bare Mo(110), O atom (bonded to 3 Mo of the surface) of the adsorbed product of the step OH* → O* + H* (earlier: OH is adsorbed alone), coverage 0.89 per nm² / RPBE ΔSCF on r2SCAN+rVV10 geometries (remark: not checked against measurements; the product may have lower forms) / core-level O 1s binding-energy shift (relative to O bonded to 2 H in gaseous H2O, after adding the adsorbate-free surface's work function) -5.11 eV
initially bare Al(100), after adsorbing 6.3 H per nm², reaction H(g) → H(surface), 1.27 nm² cell / rev-vdW-DF2//r2SCAN+rVV10 (remark: r2SCAN+rVV10 missed its lab check) / mean reaction energy (from zero up to this coverage) -2.40 eV
reactant complex (RC) of the protolysis SiH2Cl2(g) + N2H4(g) → SiHCl2NHNH2(g) + H2(g), singlet state / r2SCAN-D4//ωB97X-D3(BJ) (remark: not checked against measurements) / enthalpy at 298 K relative to the separated reactants -27.6 kJ/mol
outward diffusion of H at the ferromagnetic Ni(111) surface, 2.1 H atoms/nm², from its most stable site up to 2.15 Å deep to that on the surface, no tunneling / r2SCAN+rVV10 + harmonic transition-state theory on rescaled rev-vdW-DF2 geometries and vibrations / log10 of the rate constant in s⁻¹ (200 °C) 11.6 / log10 of the rate constant in s⁻¹ (300 °C) 11.9 / log10 of the rate constant in s⁻¹ (400 °C) 12.0
bare (0001)-oriented ruthenium surface, Hf atom (bonded to 4 Br, and to 4 Ru of the surface) of intact adsorbed HfBr4, coverage = 0.99/nm2 / RPBE ΔSCF on r2SCAN+rVV10 geometries (remark: its lab check passed, but had no case like this; its calibration, in a metal, may not carry over; less sure for a transition metal in a compound) / core-level Hf 4f7/2 binding energy (from the Fermi level, calibrated to one measured line) 15.19 eV
densified amorphous SiO2 network, one He atom, single-cell bottleneck in a ring containing 8 silicon and 8 oxygen atoms, center-to-nearest-atom distance 1.96 Å in the pristine glass, closest approach 2.23 Å between He and O / PBE0-D3(BJ) on r2SCAN+rVV10 geometries (remark: not checked against measurements; the glass is a bond-switching model) / barrier to permeation (highest point of the easiest path through the glass, relative to the free gas) 0.31 eV / barrier to diffusion (highest point of the easiest path through the glass, relative to the lowest site) 0.36 eV
Ge(111), with one H on each top Ge atom, etch step (*Ge)3GeH + H2O(g) → (*Ge)2GeH(OH) + *GeH (H2O breaking the Ge-Ge back bond), 1.25 nm² cell / rev-vdW-DF2//r2SCAN+rVV10 (remark: r2SCAN+rVV10 missed its lab check on barriers) / activation barrier (from the adsorbed state) 1.92 eV / transition-state energy (relative to the separated reactants) 1.81 eV / reverse barrier 0.90 eV / overall barrier (largest rise from any state to a later one) 1.92 eV
ring ligand loss from adsorbed Mo(cyclo[CCHCHCHCH]) to give Mo* and cyclo[CCHCHCHCH]* on the Si termination of Mo3Si(110) / optB88-vdW//rev-vdW-DF2 (remark: the same calculation in rev-vdW-DF2 missed its lab check; a much lower path may exist) / activation barrier from the adsorbed reactant 2.39 eV
e + Mo(C2H4)(CO)2 → C2H4 + Mo(CO)2+ + 2e (dissociative ionization, gas phase) / r2SCAN-D4//ωB97X-D3(BJ) (remark: not checked against measurements) / thermochemical threshold energy at 0 K 9.31 eV
am-In2O3, H atom (neighbours In at 1.81 Å (which has 5 O), In at 2.14 Å (5 O); nearest O at 2.76 and 2.82 Å) at an O vacancy holding one H (charge +1; as H on metal; the missing O was bonded to 3 In; nearest metals In at 1.9 Å, In at 2.3 Å, In at 2.4 Å, In at 3.4 Å and In at 4.0 Å) / DFT (r2SCAN) (remark: such values missed their lab check, which had only other elements; a learned potential made the glass) / quadrupole coupling C_Q of ²H 0.046 MHz / field-gradient asymmetry η 0.43
cubic gallium arsenide, Be_Ga defect, q = -1, defect density 1×10²⁰ cm⁻³, without phonon-carrier scattering / HSE06 (partly with r2SCAN force constants) + T-matrix and Boltzmann transport (remark: the same calculation in r2SCAN missed its lab check on dopants that give free carriers; the defect's scattering is probably a little low) / mean phonon-defect scattering rate (0.5 THz) 0.0090 ns⁻¹ / mean phonon-defect scattering rate (1 THz) 0.16 ns⁻¹ / mean phonon-defect scattering rate (1.5 THz) 1.1 ns⁻¹ / mean phonon-defect scattering rate (2 THz) 6.8 ns⁻¹ / mean phonon-defect scattering rate (3 THz) 56 ns⁻¹ / mean phonon-defect scattering rate (4 THz) 48 ns⁻¹
titanium disilicide (TiSi2) in Fddd, No. 70, freestanding 1.24-nm-thick (111)-oriented thin film, 20-atomic-layer slab, Si termination on both sides, each truncated 0.28 Å above the underlying Si layer, axes chosen so that a < b < c / RPBE on rescaled r2SCAN geometries (remark: not checked against measurements; partly reconstructed from the ideal cut) / excess energy over the bulk crystal (0 K, surplus atoms referred to diamond Si) 0.244 eV/atom / excess energy per nominal surface area (0 K, surplus atoms referred to diamond Si) 1.70 J/m²
a 6-atom Cu cluster on Rh(111), unreacted with the surface / RPBE (remark: the same calculation in r2SCAN+rVV10 missed its lab check) / energy of the heaped or upright form less the flat-lying form 0.70 eV
Si(111) surface with each topmost Si atom bonded to one H atom, etch step (*Si)GeHF2 + HF(g) → *SiH + GeHF3(g) (HF breaking the last Ge-Si back bond), supercell cross-section 1.15 nm² / transition-state theory on r2SCAN+rVV10 (remark: this method missed its lab check on barriers) / log10 of the rate of crossing the barrier in s⁻¹ (from the gas at 1 Torr, per free site, 25 °C) -20.4 / log10 of the rate of crossing the barrier in s⁻¹ (from the gas at 1 Torr, per free site, 250 °C) -10.6 / log10 of the rate of crossing the barrier in s⁻¹ (from the gas at 1 Torr, per free site, 600 °C) -5.3 / log10 of the rate constant of crossing the barrier in s⁻¹ (from the adsorbed state, 25 °C) -16.5 / log10 of the rate constant of crossing the barrier in s⁻¹ (from the adsorbed state, 250 °C) -4.4 / log10 of the rate constant of crossing the barrier in s⁻¹ (from the adsorbed state, 600 °C) 2.1
gas-phase dissociation PdCp → Pd + Cp / CCSD(T)//ωB97X-D3(BJ) (remark: not checked against measurements; a structure keeps a stray imaginary mode) / bond dissociation energy at 0 K 1.99 eV
ordered Ge0.25Si0.75 in P-4m2, No. 115, In_Si defect, chemically ordered alloy, 2g lattice site, coordination shell of 2 Si and 2 Ge with mean radius 2.38 Å / DFT (r2SCAN) (remark: may be far off, from a poor partition) / Bader charge of the In atom (defect charge 0) 0.36 e / Bader charge of the In atom (defect charge -1) 0.34 e
hafnium substituting for indium together with added hydrogen near the amorphous HfO2/amorphous In3GaZn2O8 interface, depth in a-In3GaZn2O8 = 3.1 Å, relative to interface 1 / DFT (r2SCAN) (remark: one site in one model; not checked against measurements) / passivation reaction energy (negative if exothermic) exchanging atoms with H2 molecules (Fermi level at mid-gap of amorphous In3GaZn2O8) -0.94 eV
reaction Ir(acac)3* → Ir(CH3C(O)CC(CH3)O)(acac)2* + H* on Ir(111) precovered with 11.2 Al per nm², 1.61 nm² cell, acac: acetylacetonate / rev-vdW-DF2 (remark: this method missed its lab check on clean surfaces' barriers; the surface itself rearranges; the layer rearranges into a higher form than its reference, and a lower one may exist; the search may have missed a lower arrangement of the layer) / energy of the transition state relative to the gas-phase reactant -2.14 eV / energy of the transition state less that on the clean surface, both relative to the gas -0.42 eV
gaseous Zr(NMe2)3(NEt2) / PBE0-D3(BJ) / shortest Zr-N distance (centre to ligand) 2.051 Å / longest Zr-N distance (centre to ligand) 2.058 Å / intrinsic atomic orbital charge on the central Zr 1.37 e / Bader charge on the central Zr 2.39 e
amorphous oxide with a metal composition of In:Ga:Zn = 2:2:1, Ga atom (bonded to 4 O at 1.80 to 1.88 Å), undefected host, quenched structure no. 7 / HSE06 on r2SCAN geometries (remark: such values missed their lab check; a learned potential made the glass) / quadrupole coupling C_Q of ⁷¹Ga -18.6 MHz
gas-phase electron-impact dissociative ionization e + SiHCl → SiH⁺ + Cl + 2e / PBE0-D3(BJ)//ωB97X-D3(BJ) (remark: not checked against measurements) / thermochemical threshold energy at 0 K 12.46 eV
fluorine incorporated in place of oxygen in a low-density amorphous InGaZnO4 network (mass density 5.53 g/cm³), O site with Ga, Zn and In neighbors at 1.81, 1.92 and 2.13 Å in the pristine host, Fermi level at the CBM, relative to ½F2 and ½O2 / hybrid DFT (HSE06) (remark: a learned potential made the glass; not checked against measurements; one site in one model) / formation energy (charge +1) -0.37 eV / formation energy (charge -1) 0.23 eV
Cl on O's site in amorphous In-Ga-Zn oxide (In:Ga:Zn = 2:1:1), at an O site originally bonded to Zn at 1.94 Å, In at 2.12 Å, In at 2.14 Å, In at 2.19 Å / HISS (remark: a learned potential made the glass; not checked against measurements; one site in one model; includes a lasting rearrangement of the glass) / reaction energy of filling the O vacancy (negative if favourable) (from ½Cl2, charge 0 when empty and +1 when filled, Fermi level at the conduction band minimum) -1.60 eV / reaction energy of filling the O vacancy (negative if favourable) (from ½Cl2, charge +2 when empty and +1 when filled, Fermi level at the conduction band minimum) -2.56 eV
4H-SiC in P63mc, S on C's site, in its lowest form at each charge / DD-r2SCAN (remark: not checked against measurements) / relaxation volume (charge +2, Fermi level at the valence band top) 9.6 Å³ / relaxation volume (charge +2, Fermi level at the conduction band bottom) 10.5 Å³ / slope of the formation energy with tensile biaxial strain in the (001) plane (charge +2, Fermi level at the valence band top) -326 meV/% / slope of the formation energy with tensile strain under uniaxial stress along [100] (charge +2, Fermi level at the valence band top) -130 meV/%
the gas-phase dissociative ionization e⁻ + GeMe3Cl → GeMe2Cl + CH3⁺ + 2 e⁻ / PBE0-D3(BJ)//ωB97X-D3(BJ) (remark: not checked against measurements) / thermochemical threshold energy at 0 K 13.31 eV
Cu (111), bare, reaction C6H6N* + H2 → aniline + H* at a full inhibitor layer of aniline (bound by aniline → C6H6N* + ½ H2; 5.4 per nm²), simulation cell cross-section 1.48 nm² / RPBE//r2SCAN+rVV10 (remark: r2SCAN+rVV10 missed its lab check on layers' densities and losses) / reaction energy (from the separated reactants to the adsorbed products) -0.38 eV / reaction energy (from the separated reactants to the separated products) -2.15 eV / reaction energy (from the separated reactants to the separated products, with the surface annealed) -2.49 eV / desorption energy of the gaseous product -1.77 eV
Mo2SbS2 in P21/m, No. 11, after r2SCAN structural relaxation, unit cell with b < a < c / PBEsol + Boltzmann transport with a constant mean free path (remark: the same calculation in r2SCAN missed its lab check; so anisotropic that a polycrystal's value can lie far from the mean) / apparent carrier density from the size of the mean Hall coefficient at 295 K 1.45 ×10²² cm⁻³ / Hall mobility at 295 K per nm of mean free path 1.55 cm²/(V s)
brookite TiO2 with 1 Ti replaced by Zr in a cell of 16 formula units, relaxed to zero stress / DFT (LDA) (remark: the same calculation in r2SCAN+rVV10 missed its lab check; these methods wrongly put other TiO2 phases below rutile; the brookite cell's phonons weren't tested) / energy relative to the rutile phase -34.6 meV per formula unit
slab model of the orthorhombic Pca21 Hf0.5Zr0.5O2 (111) surface (free-standing, 2 cation layers), c as the polar axis, Hf layers alternating with Zr layers, 45 Å² surface cell with 4 H2O added to each side and 1 H⁺ removed from the positive side and placed on the negative side / r2SCAN+rVV10 (remark: not checked against measurements) / mean cation Bader charge in cation layer 1 (counted from the polarization's positive face) 2.67 e / mean cation Bader charge in cation layer 2 (counted from the polarization's positive face) 2.67 e
gaseous AlH2(OMe), name: dihydrido(methoxo)aluminium / binary-encounter-Bethe (BEB) theory on Hartree-Fock orbitals with an ωB97M-V threshold (remark: not checked against measurements) / total electron-impact ionization cross section at 100 eV 7.70 Å² / total electron-impact ionization cross section at 200 eV 6.08 Å² / total electron-impact ionization cross section at 500 eV 3.56 Å² / total electron-impact ionization cross section at 1000 eV 2.15 Å²
a free-standing (111) film of 8 cation layers cut from monoclinic (P21/c) HfO2, in-plane lattice relaxed, with areas as cut, bare / one-shot HSE06 on r2SCAN+rVV10 orbitals and geometries (remark: not checked against measurements) / surface energy (mean of both faces) 1.31 J/m2 / energy relative to the bulk monoclinic (P21/c) phase 249.1 meV per cation
reaction Ru(dmbd)* → Ru(CH3C(CH2)C(CH2)CH2)* + H* on Al-terminated RuAl(100), dmbd: 2,3-dimethylbutadiene / optB88-vdW//rev-vdW-DF2 (remark: the same calculation in rev-vdW-DF2 missed its lab check; the barrier may be too low, as DFT didn't follow the whole path) / activation barrier from the adsorbed reactant 0.98 eV